DFT results

Q: What does r²SCAN+rVV10//rev-vdW-DF2 give for NH(a) → H(a) + N(a) on the Mo(110) surface with a preadsorbed NH layer of areal density 7.1 nm⁻² (1.12 nm² cell) (remark: not checked against measurements; the layer rearranges into a higher form than its reference, and a lower one may exist; the layer has a lower arrangement that the search missed; the search may have missed a lower arrangement of the layer)?
A: The reaction energy (each species adsorbed separately) is -0.37 eV.

Task: estimate the RPBE//rev-vdW-DF2 result for SiClF2(ads) → SiF2(ads) + Cl(ads) on NiSi(111) with mixed Ni/Si termination (remark: not checked against measurements).
Answer: reaction energy (each species adsorbed separately) -0.42 eV

Task: estimate the RPBE//rev-vdW-DF2 result for CH3CC* → CH2CC* + H* on C49 TiSi2(021) (Si-terminated, a < c < b setting) (remark: not checked against measurements).
Answer: reaction energy (each species adsorbed separately) 0.37 eV

Task: estimate the optB88-vdW//rev-vdW-DF2 result for the step in which adsorbed CH2CH and adsorbed O react to give adsorbed C2H2 and adsorbed OH on Cu(111) (remark: not checked against measurements).
Answer: reaction energy (each species adsorbed separately) -0.45 eV

Q: What does rev-vdW-DF2 on r²SCAN+rVV10 geometries give for the reaction Hf-O + H2 → Hf-H + H-O of one molecule with one Hf-O bond in glassy HfO2 (at one 2 Å bond picked as typical, with the attacked Hf bonded to 5 O, and the leaving O to 4 Hf at angles of 102°, 108° and 123° to the bond) (remark: the same calculation in r2SCAN+rVV10 missed its lab check on reaction energies; a learned potential made the glass; other bonds change too; the search is unsure in glasses with a metal; the attacked bond doesn't fully break)?
A: The reaction energy (from the free gas and the empty glass, negative if favourable) is 1.65 eV.

Task: estimate the optB88-vdW//rev-vdW-DF2 result for CH3CHCH(ads) → CH3CCH(ads) + H(ads) on Si-terminated PtSi(011) (axes b < a < c) (remark: not checked against measurements).
Answer: reaction energy (each species adsorbed separately) -0.01 eV

Task: estimate the optB88-vdW//rev-vdW-DF2 result for the surface reaction CCHCHCHCO_ads → CHCHCHC_ads + CO_ads over Ni(111) (remark: not checked against measurements).
Answer: reaction energy (each species adsorbed separately) -0.62 eV

Q: What does r²SCAN+rVV10//rev-vdW-DF2 give for the reaction Si2* → 2 Si* on Al-terminated θ-CuAl2(001) (remark: not checked against measurements)?
A: The reaction energy (each species adsorbed separately) is -0.67 eV.

Task: estimate the optB88-vdW//r²SCAN+rVV10 result for the reaction O-H* + SiMe3(NMe2) → O-SiMe3* + HNMe2 (SiMe3(NMe2) = (dimethylamino)trimethylsilane) on 4H-SiC(0001), with one OH on each top Si atom (0.98 nm² cell) (remark: not checked against measurements; on the hexagonally stacked one of this polytype's two terraces).
Answer: reaction energy (from the separated reactants to the adsorbed products) -0.90 eV, reaction energy (from the separated reactants to the separated products) -0.43 eV and desorption energy of the gaseous product 0.47 eV

Q: What does optB88-vdW//rev-vdW-DF2 give for the loss of one H atom from adsorbed CH3CCH to the Rh(111) surface, leaving CH3CC* and H* (remark: not checked against measurements)?
A: The reaction energy (each species adsorbed separately) is 0.40 eV.

Task: estimate the r²SCAN+rVV10//rev-vdW-DF2 result for the reaction Ta(CH3)Cl2* → TaCl2* + CH3* on Si-terminated TaSi2(10-12) (remark: this method puts whole depositions too far uphill; the surface itself rearranges).
Answer: reaction energy (each species adsorbed separately) -0.32 eV

Task: estimate the optB88-vdW//rev-vdW-DF2 result for the dissociation of Ta(NH)Br4* into TaNBr4* and H* on N-terminated ε-TaN(10-11) (remark: this method puts whole depositions too far uphill).
Answer: reaction energy (each species adsorbed separately) -0.92 eV

Q: What does HSE06-D3(BJ)//r²SCAN+rVV10 with a ωB97M-V cluster correction give for the etch step (*O)3Si(CH3) + HF(g) + H2O(g) → (*O)2SiF(CH3) + *OH + H2O(g) (HF breaking the Si-O back bond, with H2O as the proton's relay) on SiO2 (amorphous, Si-CH3 coverage 4.1 nm⁻²) (at the Si that starts bonded to O at 1.61, O at 1.64, O at 1.66 and C at 1.84 Å, whose 1.66 Å bond breaks, 1.45 nm² cell) (remark: not checked against measurements; may include the release of crowding strain; one patch of a glass that a learned potential made; one site of one small amorphous model)?
A: The reaction energy (from the separated reactants to the separated products) is -1.56 eV and the reaction energy (from the separated reactants to the adsorbed products, before desorption) is -2.19 eV.

Task: estimate the r²SCAN+rVV10//rev-vdW-DF2 result for the reaction AlCpCl2* → AlCl2* + (Cp)* on Al-terminated RuAl(100) (remark: this method puts whole depositions too far uphill).
Answer: reaction energy (each species adsorbed separately) 0.55 eV

Task: estimate the rev-vdW-DF2 result for Co(CH3N(CH3)CH2CHN(CH3)CH3)Cl2* → CoCl2* + CH3N(CH3)CH2CHN(CH3)CH3* on the Al/Co-terminated CoAl(110) surface (remark: this method puts whole depositions too far uphill).
Answer: reaction energy (each species adsorbed separately) -0.25 eV

Task: estimate the optB88-vdW//rev-vdW-DF2 result for the reaction CCH2CH2C* + O* → CCH2CHC* + OH* on Ru(0001) (remark: not checked against measurements).
Answer: reaction energy (each species adsorbed separately) 0.58 eV

Task: estimate the rev-vdW-DF2//r²SCAN+rVV10 result for the reaction Ta(NMe2)5 → C10H29N5Ta* + H* (by C-H scission; Ta(NMe2)5 = pentakis(dimethylamido)tantalum) on W(110) (clean surface) (1.13 nm² cell) (remark: not checked against measurements).
Answer: reaction energy (from the separated reactants to the adsorbed products, with the surface annealed) -2.91 eV

Task: estimate the optB88-vdW//rev-vdW-DF2 result for surface decomposition of Al(CH3)2Cl* to Al(CH3)2* + Cl* on the Al termination of Al3Ti(110) (remark: this method puts whole depositions too far uphill; an adsorbate has partly split).
Answer: reaction energy (each species adsorbed separately) -0.05 eV

Task: estimate the optB88-vdW//r²SCAN+rVV10 result for the reaction Si3H8 → SiH2(SiH3)* + SiH3* on bare Si(100), with buckled dimers (p(2×2)) (1.18 nm² cell) (remark: not checked against measurements).
Answer: reaction energy (from the separated reactants to the adsorbed products) -2.72 eV

Q: What does r²SCAN+rVV10//rev-vdW-DF2 give for TaCl_ads + H_ads -> Ta_ads + HCl_ads on Al3Ta(110) (Al-terminated) (remark: this method puts whole depositions too far uphill)?
A: The reaction energy (each species adsorbed separately) is 2.36 eV.

Q: What does r²SCAN+rVV10 give for the reaction Si-O + H2 → Si-H + H-O of one molecule with one Si-O bond in organosilica glass (SiCOH) with Si:CH3 = 3:2 (model composition Si27C18O45H54) (at one 1.63 Å bond picked for a low product, with the attacked Si bonded to 3 O and 1 C, and the leaving O to 2 Si at an angle of 140° to the bond) (remark: this method missed its lab check on reaction energies; the glass is a bond-switching model)?
A: The reaction energy (from the free gas and the empty glass, negative if favourable) is 0.84 eV.

Task: estimate the r²SCAN+rVV10//rev-vdW-DF2 result for the surface reaction cyclo[CCCHCHCH](ads) → cyclo[CCCCHCH](ads) + H(ads) on IrAl(110) with mixed Al/Ir termination (remark: not checked against measurements).
Answer: reaction energy (each species adsorbed separately) 1.16 eV

Q: What does optB88-vdW//rev-vdW-DF2 give for the reaction CH3N(CH2)CH3* → CH3N(CH)CH3* + H* on Co(0001) (remark: not checked against measurements)?
A: The reaction energy (each species adsorbed separately) is 0.02 eV.

Task: estimate the optB88-vdW//r²SCAN+rVV10 result for the reaction aniline → NHPh* + H* (by N-H scission, with the H going to the surface's N) on pristine (100) surface of TiN (1.16 nm² cell) (remark: not checked against measurements).
Answer: reaction energy (from the separated reactants to the adsorbed products) -0.57 eV